Task: estimate the r2SCAN ΔSCF on r2SCAN+rVV10 geometries result for an O atom (bonded to Ta of the surface; one of 2 alike) of reacted O2 (split into 2 × O (on Ta)) on distorted cubic TaN(100) without adsorbates (surface coverage 0.65 nm⁻²) (remark: its lab check passed, but had no case like this; the thin slab distorts; the surface is metastable, as it has a lower form; the slab is probably too thin, so it may be 0.4 eV off; other products may be lower).
Answer: core-level O 1s binding energy (from the Fermi level, calibrated to one measured line) 530.04 eV

Q: What does r2SCAN ΔSCF on r2SCAN+rVV10 geometries give for an O atom (bonded to C) of intact adsorbed CO on O-covered Ir(111) (0.25 ML, fcc sites, 2×2) (surface coverage 0.98 nm⁻²)?
A: The core-level O 1s binding energy (from the Fermi level, calibrated to one measured line) is 532.10 eV.

Task: estimate the PBEsol ΔSCF on r2SCAN+rVV10 geometries result for a surface O atom (bonded to H and Si, and to Zr of the adsorbate; 0.3 Å below the adsorbate-free surface's top heavy atom) beside intact adsorbed ZrCl4 on (101) surface of α-cristobalite SiO2 with a single-silanol density of 4.9 nm⁻² (surface coverage 0.61 nm⁻²) (remark: its lab check passed, but had no case like this).
Answer: core-level O 1s binding energy (from the vacuum level of the adsorbate-free surface, calibrated to one measured line) 538.78 eV and core-level O 1s binding-energy shift (relative to the substrate's own line) 0.84 eV

Task: estimate the r2SCAN ΔSCF on r2SCAN+rVV10 geometries result for an O atom (in O2Ru; bonded to Ru) of reacted RuO4 (split into O2Ru (on Ru) and 2 × O (on Ru)) on (0001) face of ruthenium with 25% of its hcp hollows filled by oxygen in a 2×2 superstructure (surface coverage 0.99 nm⁻²) (remark: its lab check passed, but had no case like this; other products may be lower).
Answer: core-level O 1s binding energy (from the Fermi level, calibrated to one measured line) 529.47 eV